Simulation summary

compound; symmetry; theory; volume [Å³/atom]
Mn2FeSn3; Cmmm; LDA; 17.0